formula	symmetry	system	functional	remark	result
hexagonal elemental ruthenium	P63/mmc, No. 194	Ti_Ru–P_Ru defect pair, cell with 96 lattice sites, actual separation 2.78 Å, nominal site separation 2.71 Å, 4 mutual host neighbours	PBEsol on rescaled r2SCAN geometries	the same calculation in r2SCAN missed its lab check on indium's pairs in Cu and Ag; the interaction reaches far, so further shells and periodic images may matter	E_b (positive if bound) 0.105 eV
one H atom on free-standing single-layer 1H-MoS2 with an opposite-face S divacancy of minimal separation	-	-	r2SCAN+rVV10	barely checked against measurements	E_b (most stable site, vs. free atom, positive when bound) 2.79 eV; E(adsorbed) − E(sheet) − ½E(H2), deepest site -0.46 eV; ΔE_trap at the deepest site (relative to a pristine-sheet adatom, negative if trapped) -2.03 eV
cubic molybdenum	Im-3m, No. 229	B_i-H_i defect pair, 108-site supercell, B–H distance 2.41 Å, 2 shared host neighbors, B coordinated by 6 Mo and H by 4 Mo	r2SCAN meta-GGA	not checked against measurements	E_b (positive if bound) 0.047 eV
orthorhombic nickel monosilicide	Pnma, No. 62	germanium–oxygen pair, where germanium replaces silicon and oxygen is displaced from the center of a vacant nickel site,, MnP-type, 96-site supercell, pair separation 4.56 Å, lattice-site separation 3.48 Å, no common host neighbors, O coordinated by 3 Si	RPBE on rescaled r2SCAN geometries	not checked against measurements; may include binding to the vacancy beside O	E_b (positive if bound) -0.020 eV
cubic aluminium	Fm-3m, No. 225	pair of substitutional ruthenium (replacing aluminum) and interstitial oxygen atoms, 108-site supercell, pair separation 4.35 Å, 1 common host neighbor, O coordinated by 4 Al	PBEsol on rescaled r2SCAN geometries	not checked against measurements; may not be converged with the k-mesh	E_b (positive if bound) -0.008 eV
cubic copper	Fm-3m, No. 225	Ag_Cu–P_Cu defect pair, cell with 108 lattice sites, actual separation 3.61 Å, nominal site separation 3.57 Å, 4 mutual host neighbours	r2SCAN meta-GGA	this method missed its lab check on indium's pairs in Cu and Ag	E_b (positive if bound) 0.007 eV